DFT results

1. O vacancy holding two H in amorphous In-Zn oxide (In:Zn = 1:1), site-averaged: DD-PBE0 (remark: a learned potential made the glass; not checked against measurements; a larger cell would probably lower r2SCAN's barrier at most sites) lowest single-hop barrier (charge 0, from two H on metals to H2) 1.26 eV, lowest single-hop barrier (charge 0, from two H on metals to one H on metal and a hydroxyl) 1.06 eV
2. Ga2O3 in the amorphous state, O atom (bonded to 3 Ga; 2.81 Å from the defect) at an O vacancy (charge 0; the missing O was bonded to 3 Ga; nearest metals Ga at 1.6 Å, Ga at 1.6 Å, Ga at 3.0 Å, Ga at 3.1 Å and Ga at 3.8 Å): LAK on r²SCAN geometries (remark: such values missed their lab check; a learned potential made the glass) quadrupole coupling C_Q of ¹⁷O 5.66 MHz
3. the reaction CH3* + O* → CH2* + OH* on Cu(111): r²SCAN+rVV10//rev-vdW-DF2 (remark: not checked against measurements) reaction energy (each species adsorbed separately) 0.21 eV
4. B4 zinc oxide, substitutional Al on the Zn site, direction-averaged, q = +1, n_def = 1e20 cm⁻³, carrier-phonon scattering not included: HSE06 (partly with r²SCAN force constants) + T-matrix and Boltzmann transport (remark: the same calculation in r2SCAN missed its lab check on dopants that give free carriers) lattice thermal conductivity at 300 K (with only the defect's mass change) 50.1 W/(m K)
5. amorphous Al2O3 with 7.2 OH/nm², MoCl5 adsorbed on a full inhibitor layer of (dimethylamino)trimethylsilane (bound by SiMe3(NMe2) + H* → SiC3H9* + C2H7N; 2.7 per nm²), less one molecule per cell,, lateral cell area: 1.11 nm²: transition-state theory on HSE06-D3(BJ)//r²SCAN+rVV10 (remark: not checked against measurements; one patch of a glass that a learned potential made; the slab has a lower form; with estimated vibrations) Arrhenius activation energy of molecular desorption (400 °C) 1.58 eV, log10 of the rate constant of molecular desorption in s⁻¹ (250 °C) 1.9, log10 of the rate constant of molecular desorption in s⁻¹ (400 °C) 5.3, log10 of the rate constant of molecular desorption in s⁻¹ (550 °C) 7.5
6. rhombohedral indium gallium zinc oxide [R3m, rhombohedral], substitutional Na on the In site, ordered structure, -2 charge state, defect concentration 1×10²⁰ cm⁻³, 300 K, RTA, electron-phonon scattering neglected: HSE06 (partly with r²SCAN force constants) + T-matrix and Boltzmann transport (remark: the same calculation in r2SCAN missed its lab check on dopants that give free carriers; the defect's scattering is probably a little low; the change in the bonds probably reaches beyond the atoms calculated; the real, disordered material conducts heat much less well) phonon frequency (below which 50% of the heat is carried) 1.6 THz, phonon mean free path (below which 50% of the heat is carried) 200 nm
7. rutile germanium dioxide [P42/mnm, tetragonal], vacancy on the Ge sublattice, charge -2, spin 1, about Ci symmetry, nucleus: Ge with 6 O at 1.74 to 1.96 Å, 1.9 Å from the atom with the most spin, mean of 2 alike: DFT-HSE06 (remark: the isotropic part lacks core polarization) isotropic ⁷³Ge hyperfine coupling a 5.47 MHz, axial ⁷³Ge hyperfine coupling b (A∥ = a + 2b) 0.14 MHz
8. methylated amorphous SiO2 (a model of SiOCH), with 2.8 Si-CH3 and 1.4 OH per nm², reaction imidazole → N2C3H3* + H* (by N-H scission, opening one of the surface's Si-O bonds), 1.45 nm² cell, gas at 10 Pa: transition-state theory on ωB97M-V//r²SCAN+rVV10 (remark: r2SCAN+rVV10 missed its lab check on sticking probabilities; a lower path may exist; one patch of a glass that a learned potential made; the slab may have a lower form; with estimated vibrations) log10 of the rate constant of the reaction from the adsorbed state in s⁻¹ (250 °C) -12.0
9. diamond cubic Si [Fd-3m], vacancy of Si next to a vacancy of Si, charge -1, spin 1/2, about Cs symmetry, nucleus: Si with 3 Si at 2.36 to 2.40 Å, 3.58 Å from the atom with the most spin, mean of 2 alike: DFT-HSE06 (remark: the ground state is unsure; may not be the lowest state of this charge; may be spin-contaminated; not the lowest state that a search found; the isotropic part lacks core polarization) principal ²⁹Si hyperfine value (smallest in size) -368 MHz, principal ²⁹Si hyperfine value (middle in size) -370 MHz, principal ²⁹Si hyperfine value (largest in size) -430 MHz
10. h-boron nitride [P63/mmc, hexagonal], substitutional P on the N site: DFT-HSE06 zero phonon line (hole capture at charge -1) 4.91 eV, relaxation energy (hole capture at charge -1) 0.63 eV, mean phonon energy (hole capture at charge -1) 84 meV, lower bound on the Huang Rhys factor (hole capture at charge -1) 7.5, classical barrier to nonradiative capture (hole capture at charge -1) 7.21 eV, emission peak if radiative (hole capture at charge -1) 4.27 eV
11. hydroxylated monoclinic ZrO2(-111), with 4.5 bridging OH per nm², carrying the product of O-H* + MoO2Cl2 → O-MoO2Cl* + HCl, reaction MoO2Cl* + H2 → MoHOCl(OH)*, 1.33 nm² cell, gas at 10 Pa: transition-state theory on optB88-vdW//r²SCAN+rVV10 (remark: not checked against measurements; the precursor's own reaction is doubtful; with estimated vibrations) log10 of the rate constant of the reaction from the adsorbed state in s⁻¹ (250 °C) -5.3
12. diamond (carbon), substitutional Hg, net magnetization 3 μB (q = +1), 2 μB (q = 0): DD-r²SCAN (remark: the spin is unsure) transition level above valence band (+1/0) 1.91 eV, transition level below conduction band (+1/0) 3.67 eV
13. •N≡Ga3 center near the Si3N4 interface with polar GaN surfaces, 0.8 Å into the GaN from interface 2, the N face, (000-1), of GaN against Si3N4, total charge 0, reaction: N-H + H′2 → N-H′ + HH′: r²SCAN+rVV10 (remark: one path at one site in one model; an end point may not be fully relaxed; more than one step, with one saddle converged; not checked against measurements) reverse barrier 0.78 eV
14. parallel bilayer of CdI2-type CaCl2 on InSe in AbbA BcA stacking, stacking written from the bottom layer up, anion sites capitalized, lattice mismatch fully accommodated by strain: rev-vdW-DF2 (remark: not checked against measurements; sensitive to the choice of valence shells) interlayer spacing between the facing atomic planes 3.080 Å
15. In–N bond cleavage by aqueous HF in [In(OH)3–NH2]⁻ (a cluster model of InN in alkaline solution), microsolvated by 3 extra waters, 1 mol/L etchant, metal binds the entering ligand first: LC-ωPBE-D3(BJ)/SMD//B3LYP-D4 (remark: this method missed its lab check; includes the metal's uptake of water; the metal may hold too few waters) Gibbs energy of the reactant complex relative to the separated reactants (25 °C) -87.2 kJ/mol, Gibbs energy of the first transition state relative to the separated reactants (In-F forms, 25 °C) -61.9 kJ/mol, Gibbs energy of the intermediate relative to the separated reactants (with the bond whole and a new group other than water on the metal, 25 °C) -100.8 kJ/mol, Gibbs energy of the second transition state relative to the separated reactants (In-N breaks, 25 °C) -61.0 kJ/mol, Gibbs energy of the product complex relative to the separated reactants (25 °C) -65.0 kJ/mol
16. cubic silicon carbide [F-43m, cubic], 30° Shockley partials, Burgers vector 1/6⟨112⟩, line along ⟨110⟩, glide plane (111), core structure: shuffle set, without the glide set's core column, dipole array with cores 14 Å apart: DFT-r2SCAN (remark: not checked against measurements; the cell has little or no gap, so it may not be converged) shortest Si-C bond (at the Si core) 1.84 Å, longest Si-C bond (at the Si core) 1.96 Å
17. perovskite (SrZrO3)_8 containing 6 substitutional Ba at Sr positions, single quasirandom supercell, fully relaxed at zero pressure, P21/m phase, pseudocubic lattice parameters a ≤ b ≤ c: DFT (LDA) (remark: the same calculation in PBEsol on the r2SCAN+rVV10 structure missed its lab check) optical permittivity along a 4.85, optical permittivity along b 4.85, optical permittivity along c 4.93
18. interstitially incorporated Mo in amorphous Ta2N, atom relaxed after insertion at the largest voids, unweighted mean over sites: DFT-r2SCAN (remark: a learned potential made the glass) Bader charge of Mo (at the easiest hop's saddle) 0.12 e, Bader volume of Mo (at the easiest hop's saddle) 17.1 Å³, magnetic moment of Mo (at the easiest hop's saddle) 0.0 μB, distance from Mo to its nearest atom (at the easiest hop's saddle) 2.09 Å
19. cubic iridium [Fm-3m, cubic], type A step (close-packed edge, {100}-type riser) between (111) terraces, unreconstructed monolayer-high step modeled by a (335) vicinal slab with 8.6 Å terraces, site-averaged over Ir having 9 neighbors within a radius of 3.25 Å: DFT-PBEsol outward displacement from the bulk site (normal to the vicinal surface) -0.08 Å, mean change in its bond lengths from the bulk -1.1 %, centre of its occupied d states (relative to the Fermi level) -3.25 eV
20. reaction Al(N(CH3)2)(C2H5)2* → Al(N(CH3)2)(C2H5)* + C2H5* on Al-terminated Al3Ta(110): harmonic transition-state theory on optB88-vdW//rev-vdW-DF2 (remark: the same calculation in rev-vdW-DF2 missed its lab check on barriers; no saddle was found on the path) log10 of the forward rate constant in s⁻¹ (200 °C) 12.0, log10 of the forward rate constant in s⁻¹ (300 °C) 12.4, log10 of the forward rate constant in s⁻¹ (400 °C) 12.7, log10 of the backward rate constant in s⁻¹ (300 °C, per site at unit coverages) 11.3, log10 of the reaction probability per collision from the gas (300 °C) 0.0
21. gas-phase ion-pair formation e⁻ + Hf(OMe)4(AsH3) → Hf(OMe)3(AsH3)⁺ + OCH3⁻ + e⁻: r²SCAN-D4//ωB97X-D3(BJ) (remark: not checked against measurements) thermochemical threshold energy at 0 K 8.02 eV
22. the reaction Rh(acac)(cod)(g) + 3/4 CH3OH(g) → Rh(s) + CH2CO(g) + 5 C2H4(g) + 7/4 CO(g), acac: acetylacetonate, cod: 1,5-cyclooctadiene: ωB97M(2) with measured sublimation enthalpies (remark: the same calculation in ωB97M-V missed its lab check) reaction enthalpy at 298 K 4.94 eV
23. near-interface Si dangling bond backed by three O, SiO2 on Si0.5Ge0.5(001) strained to Si, 3.6 Å into the amorphous SiO2 from interface 2, total charge 0, reaction: Si• + H2O → Si-OH + H: DFT-HSE06 (remark: one path at one site in one model; an end point may not be fully relaxed; more than one step, with one saddle converged; the path dips below its end; not checked against measurements) reverse barrier 0.81 eV
24. Si-Ge bond breaking by H2O in the water-solvated SiH(SiH3)2-GeH3 cluster model of SiGe, microsolvated by 3 additional waters, in pure water, direct adduct-free channel: ωB97M-V/C-PCM//B3LYP-D4 (remark: this method missed its lab check; ωB97M-V's barriers for Ge and SiGe are far above those from measured etch rates) Gibbs energy barrier at 25 °C (largest rise from the reactants or any minimum reached first) 142.4 kJ/mol, log10 of the Eyring rate per bond in s⁻¹ (25 °C, in pure water) -12.1
25. trigonal yttrium oxyfluoride, substitutional C on the O site: DFT-HSE06 (remark: the host's gap may be too narrow) transition level above valence band (-1/-2) 4.27 eV, transition level below conduction band (-1/-2) 2.36 eV
26. In-doped wurtzite AlN with In on 16.7% of cation sites, (0001) layer biaxially strained by 0%, one quasi-random Al40In8N48 structure, one polar domain: DFT (LDA) (remark: not checked against measurements) elastic constant C11 357 GPa, elastic constant C12 137 GPa, elastic constant C13 110 GPa, elastic constant C33 355 GPa, elastic constant C44 99 GPa
27. surface reaction cyclo[CCH(O)CHCHCHCH](ads) → cyclo[CCH(O)CCHCHCH](ads) + H(ads) on Mo(111): optB88-vdW//rev-vdW-DF2 (remark: the same calculation in rev-vdW-DF2 missed its lab check) activation barrier from the adsorbed reactant 0.85 eV
28. α-germanium telluride [R3m, rhombohedral], substitutional Si on the Ge site: r²SCAN+rVV10 Bader charge of the Si atom (defect charge 0) 0.42 e
29. amorphous In-Ga-Zn-O (In:Ga:Zn = 3:1:1), O atom (bonded to 2 In and 2 Zn at 2.00 to 2.21 Å), no defects, quench #4: DFT-r2SCAN (remark: such values missed their lab check; a learned potential made the glass) quadrupole coupling C_Q of ¹⁷O 2.42 MHz, field-gradient asymmetry η 0.39
30. La on Hf's site in a stack of amorphous HfO2 between W(110) electrodes with 6.2 more O per nm², 2.7 Å from the electrode's outer plane at interface 1, at a site bonded to 7 O, 8.8×10¹³ per cm²: DFT-PBEsol (remark: one site in one model; includes a wider rearrangement of the stack; not checked against measurements) formation energy at the electrode's Fermi level (against double hcp La and hcp Hf) -0.54 eV
31. aqueous conversion of [ZrF4(H2O)4] (dodecahedral, singlet) to [ZrF4(H2O)3] (capped octahedral, singlet), equation balanced using liquid H2O: LC-ωPBE-D3(BJ)/SMD//B3LYP-D4 with no outer waters (remark: not checked against measurements) standard Gibbs energy change at 25 °C -7.3 kJ/mol
32. w-aluminum nitride, Cr interstitial migration, path: the lowest for long-range travel within one plane, charge +3: DFT-HSE06 (remark: a rival form or path lies close; the supercell may bias an open shell's anisotropy; not checked against measurements) lowest principal value of the saddle's elastic dipole less the ground state's orientation average (positive if it expands the crystal) -2.8 eV, middle principal value of the saddle's elastic dipole less the ground state's orientation average (positive if it expands the crystal) 7.7 eV, highest principal value of the saddle's elastic dipole less the ground state's orientation average (positive if it expands the crystal) 10.4 eV